First-principles data

Al3Ru2 (I4/mmm, tetragonal), isolated 1.26 nm thick (101) slab, atomic layers: 21, termination: Al on both faces, as-cut spacing to next Al layer: 0.58 Å, temperature: 300 K, transport direction: [010] by DFT-r2SCAN (remark: not checked against measurements) => ballistic Landauer conductance per unit width at μ − EF = -0.2 eV 10.3 G₀/nm, ballistic Landauer conductance per unit width at μ − EF = -0.1 eV 8.65 G₀/nm, ballistic Landauer conductance per unit width at μ − EF = +0.1 eV 8.00 G₀/nm, ballistic Landauer conductance per unit width at μ − EF = +0.2 eV 6.88 G₀/nm
OsSi (Pm-3m, cubic), isolated 0.42 nm thick (111) slab, 5 atomic planes, both outermost planes Si, [1-21] transport at 300 K by DFT-r2SCAN (remark: not checked against measurements) => ballistic Landauer conductance per unit width at μ − EF = -0.2 eV 3.27 G₀/nm, ballistic Landauer conductance per unit width at μ − EF = -0.1 eV 3.68 G₀/nm, ballistic Landauer conductance per unit width at μ − EF = +0.1 eV 4.07 G₀/nm, ballistic Landauer conductance per unit width at μ − EF = +0.2 eV 3.54 G₀/nm
Al3Pt2 (P-3m1, trigonal), isolated 0.63 nm thick (01-12) slab, number of atomic layers: 9, T: 300 K, transport axis: [01-1-1] by DFT-r2SCAN (remark: not checked against measurements) => width-normalised Sharvin conductance GSh/W 3.21 G₀/nm, ballistic Landauer conductance per cross-sectional area G/A 0.392 ×10¹⁵ S/m², bulk-normalized ballistic conductance per area 0.891, relative conductivity σ/σ_bulk (constant-τ approximation, same τ for both) 0.416
PdSi (Pnma, orthorhombic), isolated 1.12 nm thick (100) slab, 16 atomic planes, Si termination top and bottom, bulk-truncated d12(Si–Pd) = 0.97 Å, 300 K, I ∥ [001] by PBEsol on rescaled r²SCAN geometries (remark: not checked against measurements) => width-normalised Sharvin conductance GSh/W 5.26 G₀/nm, ballistic Landauer conductance per cross-sectional area G/A 0.367 ×10¹⁵ S/m², bulk-normalized ballistic conductance per area 0.791, relative conductivity σ/σ_bulk (constant-τ approximation, same τ for both) 0.416